Formula & Symmetry & Case & Theory & Frequency below which heat is carried in 100 nm grains (50%) [cm-1] & Frequency below which heat is carried in 100 nm grains (90%) [cm-1] \\
\hline
CsCrP2S7 & C2 & at 300 K & r²SCAN & 63 & 253 \\